HSE06 gives a neutral P-on-B antisite in Ca3BPO3 in P63/mmc (48-atom cell, from the pure elements) (remark: doubtful: it includes the strain energy of another functional's geometry) an E$_{f}$ of 1.89 eV.
MS-B86bl predicts that Ti$_{2}$W$_{5}$ in R-3m (remark: doubtful: it includes the strain energy of another functional's geometry) has a formation energy from the elements of -0.08 eV atom⁻¹.
MS-PBEl predicts that a neutral Ba vacancy defect (site 2 of 2) in Ba$_{2}$NiCu in R3m (simulation box of 28 atoms) has a density of electronic states g(E) within roughly 0.4 eV on either side of the Fermi level of 0.801 states/eV per atom.
LDA predicts that a (110) slab of Pb$_{4}$SnSSe$_{4}$ in C2/m (d$_{slab}$ = 8.1 Å) has a calculated band gap of 0.92 eV.
LDA predicts that As substituting for Al in 3R-silver aluminum oxide (sublattice concentration 1/16) (remark: doubtful: it includes the strain energy of another functional's geometry) has a substitution energy of 6.78 eV.
BEEF-vdW gives the (101) surface of V5Pt4Ni in P4/mmm (7.9 Å film) an E$_{vac}$ − E$_{F}$ of 4.73 eV.
PBEsol predicts that a (010) slab of double perovskite Ca2FeMoO6 (11.0 Å film) has a density of electronic states g(E) within roughly 0.2 eV on either side of the Fermi level of 0.238 states/eV per atom, a spin polarization near E$_{F}$ of -90.50 % and a largest on-site spin moment of 3.414 μ_B.
HSE06 predicts that Ga6AlP6As in R3m has a calculated widest band gap in the vicinity of the Fermi level of 1.941 eV and a calculated electronic gap between occupied and empty levels of 1.941 eV.